Calculated properties

## TiVP (titanium vanadium phosphide) [Pnma, orthorhombic]
DFT-r2SCAN results
net spin moment: 0.00 μB per atom

## CsInTe2 (cesium indium telluride) [I4/mcm, tetragonal]
DFT-r2SCAN results
net spin moment: 0.00 μB per atom

## ErCl3 (erbium chloride) [R32, rhombohedral]
vdW-DF3-opt2 results
remark: 4f moments left out
net spin moment: 0.00 μB per atom

## Zr-Cd compound Zr3Cd [I4/mmm, tetragonal]
DFT-r2SCAN results
net spin moment: 0.00 μB per atom

## SrCo2O4 (strontium cobalt oxide) [Ama2, orthorhombic]
r2SCAN+U results
net spin moment: 0.00 μB per atom

## LiPbOBr [P4/nmm, tetragonal]
DFT-r2SCAN results
net spin moment: 0.00 μB per atom

## CuCd2(PO4)2 [P-1, triclinic]
DFT-PBE results
net spin moment: 0.00 μB per atom

## Ag4VO4Cl [P4/nmm, tetragonal]
DFT-r2SCAN results
net spin moment: 0.00 μB per atom

## Mg-Ni compound MgNi7 [Fm-3m, cubic]
DFT-r2SCAN results
net spin moment: 0.52 μB per atom

## CaSiN2 [P4_12_12, tetragonal]
DFT-r2SCAN results
net spin moment: 0.00 μB per atom

## Na4Sn3S8 (sodium tin sulfide) [C2/c, monoclinic]
DFT-r2SCAN results
net spin moment: 0.00 μB per atom

## NaLiBeF4 (sodium lithium beryllium fluoride) [P-3m1, trigonal]
DFT-r2SCAN results
net spin moment: 0.00 μB per atom

## Na2TlAs [Fm-3m]
DFT-r2SCAN results
net spin moment: 0.00 μB per atom

## SrCu2SiS4 [I-42m, tetragonal]
r2SCAN+rVV10 results
net spin moment: 0.00 μB per atom

## ScTa2C3 (scandium tantalum carbide) [I4/mmm, tetragonal]
DFT-r2SCAN results
net spin moment: 0.00 μB per atom

## ZrPtSi (zirconium platinum silicide) [Pnma, orthorhombic]
DFT-PBE results
net spin moment: 0.00 μB per atom

## K2CaZrSe4 (potassium calcium zirconium selenide) [C2/c, monoclinic]
r2SCAN+rVV10 results
net spin moment: 0.00 μB per atom

## α-FeF3
r2SCAN+U results
net spin moment: 0.00 μB per atom

## spinel ZnGa2O4 [Fd-3m]
r2SCANh results
net spin moment: 0.00 μB per atom

## monoclinic Ba2BiSbO6
DFT-r2SCAN results
net spin moment: 0.00 μB per atom

## NaAlS2 (sodium aluminum sulfide) [Pna2_1, orthorhombic]
DFT-HSE06 results
net spin moment: 0.00 μB per atom

## Li13Co6RuO20 (lithium cobalt ruthenium oxide) [P1, triclinic]
r2SCAN+U results
net spin moment: 0.00 μB per atom

## Y2ScAs2 (yttrium scandium arsenide) [P4/mbm, tetragonal]
DFT-r2SCAN results
net spin moment: 0.15 μB per atom

## Y6Fe16Co7 [Fm-3m]
DFT-r2SCAN results
net spin moment: 1.72 μB per atom

## Rb3AuTe2 (rubidium gold telluride) [R-3c, rhombohedral]
DFT-PBE results
net spin moment: 0.00 μB per atom

## Sr3La2Mn2O9 (strontium lanthanum manganese oxide) [I4mm, tetragonal]
r2SCAN+U results
remark: the magnetic order is undecided
net spin moment: 0.50 μB per atom

## MnCrO2 (manganese chromium oxide) [C2/c, monoclinic]
DFT-r2SCAN results
net spin moment: 0.25 μB per atom

## Li2Mo3Te7I6 [P3]
r2SCAN+D4 results
net spin moment: 0.00 μB per atom

## CrWO4F2 [P1]
r2SCAN+U results
net spin moment: 0.25 μB per atom

## B4O5F2 [Pna2_1, orthorhombic]
DFT-r2SCAN results
net spin moment: 0.00 μB per atom

## KRuO3 (potassium ruthenium oxide) [R-3, rhombohedral]
DFT-r2SCAN results
net spin moment: 0.00 μB per atom

## Ba2MnWO6 (barium manganese tungsten oxide) [R-3m, rhombohedral]
DFT-r2SCAN results
net spin moment: 0.00 μB per atom